Computed values

compound & case & functional & attractive force drawing Au back to the surface after 24.9 fs [eV/Å] & attractive force drawing Au back to the surface after 52.64 fs [eV/Å] & attractive force drawing Au back to the surface after 83.38 fs [eV/Å] & attractive force drawing Au back to the surface after 112.35 fs [eV/Å] & attractive force drawing Au back to the surface after 154.35 fs [eV/Å] & attractive force drawing Au back to the surface after 202.35 fs [eV/Å] \\
\hline
bare (100) face of Au & recoil ejection of Au from the surface, 4.465 eV of kinetic energy imparted along the outward normal to the outermost Au, bound to the surface by 8 Au–Au bonds, 1.35 nm² supercell at 0 K, one MD run & r²SCAN molecular dynamics & 1.04 & 1.37 & 1.49 & 1.42 & 1.25 & 0.95 \\